Relaxed structures from a DFT study of Ar at the coincidence interface of Mo(001) with TiN(001)

They can include metastable forms and reference structures, such as a clean host or a free molecule. Learned potentials proposed many of the starting structures, and made any amorphous part.

A slab (ArMo74N36Ti36), relaxed in r2SCAN with the first 26 atoms held:
147
Lattice="6.3013 6.3013 0 -6.3013 6.3013 0 0 0 35.49" pbc="T T F"
Ti 0.128 2.231 12.841
N -2.032 6.373 12.768
Ti 2.118 4.221 12.874
Ti 0.077 6.375 12.884
Ti -2.03 8.482 12.884
Ti 2.101 8.51 12.869
Ti 0.106 10.506 12.869
Ti -2.035 4.213 12.968
N -4.114 4.291 12.956
N 0.045 4.298 12.969
N 4.235 4.281 12.975
N 2.178 6.338 12.975
Ti -4.191 6.37 12.968
Ti 4.269 6.372 12.971
N 0.043 8.448 12.971
N -4.107 8.45 12.969
N 0.029 0.049 13.082
N -2.054 2.132 13.082
Mo -3.588 4.816 15.112
Mo -0.289 4.812 15.117
Mo 2.977 5.08 15.126
Mo -3.592 8.115 15.117
Mo -0.277 8.128 15.126
Mo -0.518 1.585 15.201
Mo 3.044 7.966 15.172
Mo -0.438 11.449 15.172
Ar -4.174 4.232 3.359
N 0.051 2.156 6.526
N -2.042 4.259 6.495
N 2.16 4.264 6.509
N -4.146 6.363 6.495
N 0.057 6.361 6.498
N 4.257 6.361 6.512
N -2.044 8.463 6.498
N 2.162 8.457 6.518
N 0.051 10.567 6.519
Ti 0.055 0.059 6.685
Ti -2.045 2.161 6.685
Ti 2.157 2.158 6.675
Ti -4.144 4.262 6.673
Ti 0.055 4.262 6.675
Ti 4.256 4.261 6.679
Ti -2.044 6.361 6.653
Ti 2.158 6.36 6.679
Ti 0.055 8.46 6.674
N -2.045 6.361 8.646
N 0.055 0.06 8.691
N -2.043 2.16 8.691
Ti 0.06 2.165 8.718
N -4.142 4.264 8.681
Ti -2.047 4.257 8.667
N 0.052 4.262 8.674
Ti 2.15 4.254 8.691
N 4.259 4.261 8.679
Ti -4.149 6.359 8.667
Ti 0.061 6.361 8.677
N 2.157 6.363 8.679
Ti 4.258 6.362 8.692
N -4.143 8.458 8.674
Ti -2.044 8.465 8.677
N 0.054 8.46 8.669
Ti 2.151 8.469 8.701
Ti 0.064 10.557 8.7
Ti 0.04 0.058 10.831
Ti -2.046 2.144 10.833
N 0.057 2.161 10.809
N -2.043 4.249 10.832
Ti -4.121 4.285 10.791
Ti 0.038 4.279 10.782
N 2.155 4.259 10.808
Ti 4.254 4.294 10.809
Ti -2.058 6.348 10.799
N -4.156 6.362 10.831
N 0.064 6.363 10.81
Ti 2.19 6.358 10.808
Ti -4.126 8.443 10.782
N -2.042 8.47 10.811
Ti 0.047 8.452 10.769
N 2.158 8.463 10.813
N 0.058 10.563 10.813
N 4.263 6.367 10.853
Mo 1.242 3.347 16.614
Mo -1.913 6.491 16.564
Mo 1.224 6.499 16.614
Mo -1.906 9.628 16.611
Mo 1.232 9.637 16.626
Mo -1.909 3.366 16.653
Mo -5.039 6.496 16.652
Mo 4.383 6.487 16.807
Mo -3.48 4.925 18.234
Mo -0.338 4.931 18.23
Mo 2.801 4.907 18.233
Mo -3.475 8.068 18.231
Mo -0.343 8.062 18.228
Mo 2.795 8.079 18.247
Mo -0.327 11.202 18.25
Mo -0.325 1.779 18.258
Mo 1.24 3.344 19.793
Mo -1.911 3.352 19.804
Mo -5.054 6.493 19.8
Mo -1.912 6.495 19.769
Mo 1.231 6.491 19.797
Mo -1.915 9.637 19.788
Mo 1.238 9.644 19.807
Mo 4.39 6.493 19.855
Mo -0.336 1.769 21.393
Mo -3.486 4.919 21.382
Mo -0.337 4.92 21.38
Mo 2.812 4.916 21.384
Mo -3.486 8.069 21.384
Mo -0.341 8.068 21.375
Mo 2.814 8.07 21.384
Mo -0.335 11.218 21.39
Mo 1.238 3.345 22.943
Mo -5.064 6.492 22.945
Mo -1.914 3.342 22.96
Mo -1.911 6.493 22.95
Mo 1.239 6.497 22.977
Mo 4.389 6.493 22.976
Mo -1.912 9.645 22.954
Mo 1.238 9.641 22.98
Mo -0.358 1.769 24.528
Mo -3.484 4.904 24.528
Mo -0.341 4.936 24.527
Mo 2.814 4.932 24.525
Mo -3.464 8.067 24.528
Mo -0.328 8.068 24.511
Mo 2.802 8.07 24.512
Mo -0.339 11.204 24.527
Mo -1.934 3.334 26.143
Mo 1.239 3.354 26.066
Mo -5.063 6.482 26.066
Mo -1.892 6.503 26.14
Mo 4.366 6.503 26.144
Mo -1.89 9.634 26.137
Mo 1.237 6.512 26.177
Mo 1.239 9.627 26.179
Mo -0.466 8.068 27.526
Mo 2.931 8.069 27.524
Mo -0.247 1.772 27.649
Mo -0.27 4.829 27.593
Mo 2.743 4.816 27.595
Mo -3.554 5.013 27.595
Mo -3.573 8.068 27.648
Mo -0.268 11.317 27.596
Mo 1.236 3.36 28.992
Mo -5.062 6.48 28.99

A slab (ArMo73N36Ti36), relaxed in r2SCAN with the first 26 atoms held:
146
Lattice="6.3013 6.3013 0 -6.3013 6.3013 0 0 0 35.49" pbc="T T F"
Ti 0.128 2.231 12.841
N -2.032 6.373 12.768
Ti 2.118 4.221 12.874
Ti 0.077 6.375 12.884
Ti -2.03 8.482 12.884
Ti 2.101 8.51 12.869
Ti 0.106 10.506 12.869
Ti -2.035 4.213 12.968
N -4.114 4.291 12.956
N 0.045 4.298 12.969
N 4.235 4.281 12.975
N 2.178 6.338 12.975
Ti -4.191 6.37 12.968
Ti 4.269 6.372 12.971
N 0.043 8.448 12.971
N -4.107 8.45 12.969
N 0.029 0.049 13.082
N -2.054 2.132 13.082
Mo -3.588 4.816 15.112
Mo -0.289 4.812 15.117
Mo 2.977 5.08 15.126
Mo -3.592 8.115 15.117
Mo -0.277 8.128 15.126
Mo -0.518 1.585 15.201
Mo 3.044 7.966 15.172
Mo -0.438 11.449 15.172
Ar 0.07 8.524 3.361
N 0.052 2.157 6.527
N -2.043 4.259 6.494
N 2.16 4.264 6.509
N -4.146 6.363 6.495
N 0.057 6.361 6.499
N 4.258 6.362 6.511
N -2.045 8.463 6.499
N 2.163 8.459 6.518
N 0.053 10.569 6.519
Ti 0.056 0.06 6.685
Ti -2.044 2.162 6.684
Ti 2.158 2.159 6.676
Ti -4.143 4.263 6.678
Ti 0.055 4.263 6.675
Ti 4.256 4.262 6.679
Ti -2.045 6.361 6.653
Ti 2.158 6.361 6.679
Ti 0.056 8.461 6.668
N -2.045 6.361 8.646
N 0.056 0.06 8.691
N -2.044 2.161 8.691
Ti 0.06 2.165 8.72
N 2.159 2.157 8.674
N -4.142 4.264 8.681
Ti -2.045 4.257 8.668
N 0.053 4.263 8.674
Ti 2.15 4.254 8.69
N 4.258 4.262 8.679
Ti -4.149 6.362 8.669
Ti 0.061 6.364 8.675
N 2.158 6.363 8.679
Ti 4.259 6.364 8.692
Ti -2.041 8.466 8.675
N 0.055 8.461 8.67
Ti 2.15 8.468 8.701
Ti 0.062 10.556 8.7
Ti 0.039 0.058 10.832
Ti -2.046 2.144 10.833
N 0.057 2.162 10.81
N -2.044 4.249 10.832
Ti -4.121 4.285 10.79
Ti 0.038 4.279 10.782
N 2.156 4.26 10.808
Ti 4.254 4.294 10.809
Ti -2.057 6.349 10.798
N -4.156 6.362 10.831
N 0.064 6.363 10.81
Ti 2.19 6.358 10.807
Ti -4.127 8.444 10.782
N -2.042 8.471 10.811
Ti 0.047 8.452 10.768
N 2.159 8.464 10.813
N 0.058 10.564 10.813
N 4.263 6.367 10.853
Mo 1.242 3.347 16.613
Mo -1.912 6.491 16.561
Mo 1.224 6.499 16.61
Mo -1.906 9.628 16.606
Mo 1.232 9.636 16.619
Mo -1.91 3.366 16.651
Mo -5.039 6.496 16.651
Mo 4.384 6.487 16.805
Mo -3.48 4.926 18.24
Mo -0.336 4.929 18.228
Mo 2.802 4.906 18.237
Mo -3.475 8.068 18.23
Mo -0.343 8.061 18.235
Mo 2.797 8.078 18.245
Mo -0.326 11.202 18.248
Mo -0.325 1.779 18.258
Mo 1.24 3.343 19.792
Mo -1.911 3.351 19.802
Mo -5.055 6.493 19.8
Mo -1.911 6.496 19.763
Mo 1.233 6.49 19.793
Mo -1.914 9.636 19.783
Mo 1.239 9.645 19.8
Mo 4.39 6.493 19.853
Mo -0.338 1.77 21.388
Mo -3.486 4.919 21.397
Mo -0.337 4.921 21.375
Mo 2.812 4.915 21.399
Mo -3.485 8.068 21.379
Mo -0.338 8.068 21.395
Mo 2.814 8.069 21.378
Mo -0.337 11.217 21.384
Mo 1.239 3.346 22.945
Mo -5.064 6.491 22.947
Mo -1.907 6.498 22.933
Mo -1.908 9.639 22.939
Mo -1.919 3.345 22.955
Mo 1.235 6.5 22.963
Mo 4.384 6.49 22.971
Mo 1.234 9.638 22.965
Mo -0.363 1.769 24.515
Mo -3.486 4.906 24.547
Mo -0.345 4.944 24.517
Mo 2.812 4.931 24.544
Mo -3.452 8.069 24.523
Mo 2.796 8.07 24.496
Mo -0.345 11.195 24.517
Mo -0.324 8.068 24.585
Mo -1.935 3.333 26.14
Mo 1.224 3.344 26.064
Mo -5.078 6.491 26.064
Mo -1.905 6.489 26.092
Mo 1.256 6.487 26.134
Mo 4.366 6.505 26.142
Mo -1.904 9.648 26.092
Mo 1.256 9.65 26.133
Mo 2.855 8.071 27.493
Mo -0.252 1.773 27.626
Mo -0.327 4.823 27.57
Mo 2.766 4.794 27.596
Mo -3.529 5.036 27.599
Mo -3.583 8.067 27.642
Mo -0.322 11.322 27.569
Mo 1.244 3.355 28.972
Mo -5.05 6.485 28.97

A slab (Mo74N36Ti36), relaxed in r2SCAN with the first 26 atoms held:
146
Lattice="6.3013 6.3013 0 -6.3013 6.3013 0 0 0 35.49" pbc="T T F"
Ti 0.128 2.231 12.841
N -2.032 6.373 12.768
Ti 2.118 4.221 12.874
Ti 0.077 6.375 12.884
Ti -2.03 8.482 12.884
Ti 2.101 8.51 12.869
Ti 0.106 10.506 12.869
Ti -2.035 4.213 12.968
N -4.114 4.291 12.956
N 0.045 4.298 12.969
N 4.235 4.281 12.975
N 2.178 6.338 12.975
Ti -4.191 6.37 12.968
Ti 4.269 6.372 12.971
N 0.043 8.448 12.971
N -4.107 8.45 12.969
N 0.029 0.049 13.082
N -2.054 2.132 13.082
Mo -3.588 4.816 15.112
Mo -0.289 4.812 15.117
Mo 2.977 5.08 15.126
Mo -3.592 8.115 15.117
Mo -0.277 8.128 15.126
Mo -0.518 1.585 15.201
Mo 3.044 7.966 15.172
Mo -0.438 11.449 15.172
N 0.052 2.156 6.526
N -2.043 4.259 6.495
N 2.16 4.264 6.509
N -4.146 6.362 6.495
N 0.057 6.362 6.499
N 4.257 6.361 6.512
N -2.044 8.463 6.498
N 2.162 8.458 6.517
N 0.053 10.567 6.518
Ti 0.056 0.059 6.685
Ti -2.045 2.161 6.684
Ti 2.158 2.158 6.675
Ti -4.143 4.263 6.677
Ti 0.055 4.262 6.675
Ti 4.256 4.261 6.679
Ti -2.044 6.361 6.653
Ti 2.158 6.36 6.679
Ti 0.055 8.46 6.673
N -2.045 6.361 8.646
N 0.056 0.06 8.691
N -2.043 2.16 8.691
Ti 0.06 2.164 8.718
N 2.158 2.157 8.674
N -4.142 4.264 8.68
Ti -2.045 4.257 8.668
N 0.053 4.262 8.674
Ti 2.15 4.254 8.69
N 4.259 4.261 8.679
Ti -4.149 6.361 8.669
Ti 0.061 6.362 8.677
N 2.157 6.363 8.679
Ti 4.259 6.363 8.692
Ti -2.043 8.465 8.676
N 0.055 8.46 8.669
Ti 2.152 8.468 8.702
Ti 0.062 10.557 8.701
Ti 0.039 0.058 10.831
Ti -2.046 2.143 10.833
N 0.057 2.162 10.809
N -2.043 4.249 10.832
Ti -4.12 4.285 10.791
Ti 0.038 4.279 10.782
N 2.155 4.259 10.808
Ti 4.254 4.294 10.809
Ti -2.057 6.348 10.798
N -4.156 6.362 10.831
N 0.064 6.363 10.81
Ti 2.19 6.358 10.808
Ti -4.126 8.443 10.782
N -2.042 8.47 10.811
Ti 0.046 8.452 10.769
N 2.158 8.463 10.813
N 0.058 10.563 10.813
N 4.263 6.367 10.853
Mo 1.242 3.345 16.614
Mo -1.914 6.49 16.558
Mo 1.224 6.497 16.613
Mo -1.907 9.627 16.613
Mo 1.233 9.636 16.62
Mo -1.908 3.364 16.654
Mo -5.04 6.496 16.655
Mo 4.383 6.486 16.804
Mo -3.479 4.923 18.235
Mo -0.337 4.928 18.229
Mo 2.802 4.904 18.234
Mo -3.474 8.066 18.229
Mo -0.344 8.059 18.23
Mo 2.796 8.076 18.249
Mo -0.326 11.2 18.248
Mo -0.324 1.776 18.256
Mo -1.913 3.348 19.81
Mo 1.24 3.34 19.794
Mo -5.054 6.489 19.809
Mo -1.91 6.492 19.763
Mo 1.232 6.488 19.795
Mo 4.389 6.489 19.849
Mo -1.913 9.633 19.796
Mo 1.238 9.64 19.796
Mo -0.335 1.764 21.39
Mo -3.485 4.916 21.384
Mo -0.338 4.917 21.381
Mo 2.813 4.912 21.384
Mo -3.483 8.062 21.381
Mo -0.339 8.062 21.382
Mo 2.814 8.064 21.388
Mo -0.337 11.215 21.388
Mo 1.239 3.338 22.944
Mo -1.912 6.487 22.932
Mo 1.239 9.639 22.944
Mo -1.912 3.335 22.974
Mo -5.065 6.488 22.974
Mo 1.241 6.488 22.97
Mo 4.389 6.488 22.961
Mo -1.912 9.64 22.97
Mo -0.345 1.752 24.526
Mo -3.476 4.923 24.528
Mo -0.347 4.924 24.527
Mo 2.823 4.921 24.525
Mo -3.474 8.052 24.527
Mo -0.348 8.052 24.527
Mo 2.823 8.053 24.527
Mo -0.347 11.223 24.527
Mo 1.24 3.336 26.053
Mo -1.911 6.487 26.137
Mo 4.39 6.487 26.146
Mo 1.238 9.638 26.052
Mo -1.912 3.338 26.158
Mo -5.061 6.487 26.159
Mo 1.238 6.487 26.158
Mo -1.912 9.636 26.156
Mo -0.287 1.812 27.588
Mo -3.525 4.874 27.592
Mo -0.307 4.885 27.593
Mo 2.765 4.861 27.588
Mo -3.511 8.088 27.592
Mo -0.301 8.098 27.591
Mo 2.772 8.104 27.59
Mo -0.298 11.172 27.588
Mo 1.24 3.335 28.927
Mo 1.237 9.639 28.926
